Compound  Theory  Unrelaxed interfacial cleavage energy [J/m^2]  Interlayer spacing at the contact [Å]  Contact work function [eV]  Vacuum level (VL) shift due to the added sheet [eV]
IrTe2/1L phosphorene contact  r2SCAN+rVV10  0.335  3.424  5.091  -0.055